1. a free-standing (110) film of 8 cation layers cut from polar orthorhombic (Pca21) Hf0.5Zr0.5O2, polar axis c, Hf and Zr in alternate planes, with 1 × (O replaced by 2 F) on each face per 37 Å² cell: r²SCAN+rVV10 (remark: not checked against measurements) average bond length d of surface F atoms with 1 cation neighbor 1.91 Å, mean Bader charge on surface fluorine atoms coordinated to 1 cation -0.70 e, ⟨dM–F⟩ for surface μ_2-F 2.19 Å, avg. Bader charge of surface F (CN = 2) -0.78 e, ⟨dM–O⟩ for surface μ_3-O 2.10 Å, avg. Bader charge of surface O (CN = 3) -1.30 e